Simulation summary

With r2SCAN+rVV10, we obtain for hexagonal Ti(0001)/columbite MgNb2O6(010), lattice match 2 (remark: this method failed a lab check: work of separation) an interfacial work of separation of 3.43 J/m^2.

With r2SCAN+rVV10, we obtain for bcc Na(110)/tetragonal W5Si3(101), lattice match 3 an interfacial work of separation of 1.48 J/m^2, a shortest interfacial contact distance of 2.93 Å and a contact potential difference Φ(film) − Φ(substrate) of -1.90 eV.

Calculations on cubic ScAs(100)/tetragonal Cu2S(101) with r2SCAN+rVV10 (remark: this method failed a lab check: work of separation) yield an interfacial work of separation of 1.08 J/m^2.

With r2SCAN+rVV10, we obtain for tetragonal BaSrTi2O6(110) [perovskite (100)]/orthorhombic Cs2S3(010) an interfacial work of separation of 0.703 J/m^2, a shortest interfacial contact distance of 2.66 Å and an interface dipole of 2.40 eV.

Calculations on rhombohedral NaTlO2(10-14)/cubic CaO(100) with r2SCAN+rVV10 yield an interfacial work of separation of 1.69 J/m^2, a shortest interfacial contact distance of 2.34 Å and an interface dipole of 0.935 eV.

Calculations on P-3m1 Sb2Te(0001) on Pnma TiSi(001) with r2SCAN+rVV10 yield an interfacial work of separation of 0.985 J/m^2, a shortest interfacial contact distance of 2.71 Å and a contact potential difference Φ(film) − Φ(substrate) of 0.257 eV.

Calculations on orthorhombic Si2CN4(100)/cubic RuSi(100) with r2SCAN+rVV10 yield an interfacial work of separation of 1.61 J/m^2, a shortest interfacial contact distance of 1.83 Å and an interface dipole of 0.450 eV.

With r2SCAN+rVV10, we obtain for tetragonal TaO2(100)/hexagonal CaP(10-10) (remark: this method failed a lab check: work of separation) an interfacial work of separation of 1.64 J/m^2.

Calculations on cubic FeNi3(111)/hexagonal Nb2AlC(0001) with r2SCAN+rVV10 yield an interfacial work of separation of 5.21 J/m^2, a shortest interfacial contact distance of 2.48 Å and a contact potential difference Φ(film) − Φ(substrate) of 0.454 eV.

Calculations on P-4m2 CdZnTe2(100) [zincblende (110)] on I-42d CuGaS2(110) with r2SCAN+rVV10 yield an interfacial work of separation of 0.393 J/m^2, a shortest interfacial contact distance of 2.56 Å and an interface dipole of -0.539 eV.

Calculations on tetragonal CdSiAs2(101)/cubic BaZrO3(110) with r2SCAN+rVV10 yield an interfacial work of separation of 0.665 J/m^2, a shortest interfacial contact distance of 2.19 Å and an interface dipole of 0.494 eV.

With r2SCAN+rVV10, we obtain for cubic CsPbF3(100)/tetragonal SnO2(100) an interfacial work of separation of 0.925 J/m^2, a shortest interfacial contact distance of 2.07 Å and an interface dipole of -4.41 eV.

Calculations on fcc Th(111)/CsCl-type ThTe(111) with r2SCAN+rVV10 yield an interfacial work of separation of 1.62 J/m^2, a shortest interfacial contact distance of 3.07 Å and a contact potential difference Φ(film) − Φ(substrate) of 0.201 eV.

Calculations on CuPd(110) on ZrSiO4(100) (zircon structure) with r2SCAN+rVV10 (remark: this method failed a lab check: a work of adhesion's change between two substrates) yield an interfacial work of separation of 1.01 J/m^2, a work of adhesion (capped at twice the metal surface energy) of 1.01 J/m^2 and a contact angle of 119 degrees.

With r2SCAN+rVV10, we obtain for cubic RbCl(110)/monoclinic ZrS3(001) an interfacial work of separation of 0.208 J/m^2, a shortest interfacial contact distance of 3.42 Å and an interface dipole of -0.0879 eV.

With r2SCAN+rVV10, we obtain for I4/mcm Hf2Si(101) on R-3c Al2O3(11-23), fit 2 (remark: this method failed a lab check: work of separation) an interfacial work of separation of 2.00 J/m^2.

With r2SCAN+rVV10, we obtain for Pa-3 SrN2O6(110) on Fd-3m MgAl2O4(110), fit 2 an interfacial work of separation of 0.944 J/m^2, a shortest interfacial contact distance of 1.87 Å and an interface dipole of 0.314 eV.

With r2SCAN+rVV10, we obtain for HfO2(111) (baddeleyite type) covered by Ir(111) (remark: this method failed a lab check: a work of adhesion's change between two substrates) an interfacial work of separation of 1.40 J/m^2, a work of adhesion (capped at twice the metal surface energy) of 1.40 J/m^2 and a contact angle of 121 degrees.

Calculations on cubic LaH2(111)/hcp Er(0001) with r2SCAN+rVV10 yield an interfacial work of separation of 1.62 J/m^2, a shortest interfacial contact distance of 2.23 Å and a contact potential difference Φ(film) − Φ(substrate) of -0.846 eV.

Calculations on rhombohedral YOF(0001)/cubic GeTe(111) with r2SCAN+rVV10 yield an interfacial work of separation of 0.209 J/m^2, a shortest interfacial contact distance of 2.80 Å and an interface dipole of -0.0918 eV.

With r2SCAN+rVV10, we obtain for Pm-3m NiAl(110) on Fm-3m ZrN(100) an interfacial work of separation of 2.10 J/m^2, a shortest interfacial contact distance of 1.97 Å and a contact potential difference Φ(film) − Φ(substrate) of 2.77 eV.

Calculations on P63/mmc Lu(10-11) on Fm-3m Rb2O(100), fit 4 with r2SCAN+rVV10 (remark: this method failed a lab check: work of separation) yield an interfacial work of separation of 0.317 J/m^2.

With r2SCAN+rVV10, we obtain for rhombohedral MgAl2Se4(0001)/fluorite-type UN2(111) an interfacial work of separation of 0.514 J/m^2, a shortest interfacial contact distance of 3.31 Å and an interface dipole of -0.838 eV.

Calculations on monoclinic V2O5(001)/hexagonal MoTe2(0001) with r2SCAN+rVV10 yield an interfacial work of separation of 0.343 J/m^2, a shortest interfacial contact distance of 3.16 Å and an interface dipole of 2.42 eV.